Calculated properties

[DFT-PBE] TaNb2WO8 (space group P-1): density of states within about 0.4 eV of the Fermi level = 0.449 states/eV per atom